Computed values

Crystal; Case; Theory; Remark; Result
bare β-Si₃N₄ (0001) surface; "Si atom (in SiH3; bonded to 3 H, and to N of the surface) of reacted SiH4 (split into SiH3 (on N and Si) and H (on Si)), surface concentration Γ = 0.67 nm⁻²"; HSE06 ΔSCF on r2SCAN+rVV10 geometries; "its lab check passed, but had no case like this; the surface is metastable, as it has a lower form; other products may be lower"; "Si 2p3/2 BE (vs. E_vac of the adsorbate-free surface, one-point calibration to experiment) 107.61 eV; XPS chemical shift of Si 2p3/2 from the substrate component 0.80 eV"
gas-phase dissociation AlCl2(OMe)⁻ → AlCl2 + OCH3⁻; -; ωB97M-V//ωB97X-D3(BJ); not checked against measurements; E_diss at 0 K 4.18 eV
aqueous conversion of [Ta(C4H5NO4)(OH)3] (distorted octahedral, singlet, ligand bound by 1 amine N and 2 carboxyl O) to [Ta(C4H6NO4)(OH)4] (octahedral, singlet, ligand bound by 2 carboxyl O, protonated at amine N); "balanced by liquid water; ligand, in any protonation state: L-aspartate"; ωB97M-V/SMD//B3LYP-D4 with no outer waters; not checked against measurements; Gibbs energy change under standard-state conditions at 25 °C 18.3 kJ mol⁻¹
Al(N(CH₃)₂)Br* → Al(N(CH₃)₂)* + Br* on Al-terminated Al₃Ti(110); -; RPBE//rev-vdW-DF2; this method puts whole depositions too far uphill; ΔE_rxn (species adsorbed separately) 0.83 eV
the gas-phase ion-pair formation e⁻ + SiEtCl → SiCl⁻ + C2H5⁺ + e⁻; -; CCSD(T)//ωB97X-D3(BJ); not checked against measurements; thermodynamic energy threshold E_thr at 0 K 9.82 eV
In-Ga-Zn oxide (amorphous, 3:1:1 metal atomic ratio); "O atom (bonded to 3 In and 1 Zn; 3.67 Å from the defect) at an O vacancy holding one H (charge +1; as H on metal; the missing O was bonded to 2 In and 2 Zn; nearest metals Zn at 2.0 Å, In at 2.1 Å, In at 2.4 Å, Zn at 2.6 Å and Zn at 3.1 Å)"; r2SCAN meta-GGA; "not checked against measurements; a learned potential made the glass; without the cell's charged background, about 0.2 eV higher per unit of positive charge; with the core hole its sign may differ"; "ΔE_B(O 1s, initial state) with respect to the pristine-film O average -0.16 eV; O 1s binding energy shift in the initial-state approximation, relative to the same atom without the defect 0.16 eV"
bare TiN(100); inhibitor layer of imidazole (bound by imidazole → C3H3N2* + ½ H2), 1.78 nm² cell, 0.6 molecules per nm²; r2SCAN+rVV10; -; "fraction of the surface shadowed by the molecules' van der Waals spheres 0.15; diameter of the largest opening between the molecules 12.4 Å; average layer height above the surface, taken at the molecules' uppermost atoms 3.2 Å"
In-Ga-Zn oxide (amorphous, 1:3:2 metal atomic ratio); O atom (bonded to 2 In, 1 Ga and 1 Zn at 1.87 to 2.40 Å), defect-free, melt-quenched sample 3; r2SCAN with semicore states; "such values missed their lab check; a learned potential made the glass"; C_Q(¹⁷O) -2.27 MHz